Simulation summary

Nb4N3 (I4/mmm), neutral Nb vacancy, the lowest of the inequivalent Nb sites, removed Nb referred to the pure element
functional: RPBE on rescaled r2SCAN geometries
remark: not checked against measurements
defect formation energy: 1.31 eV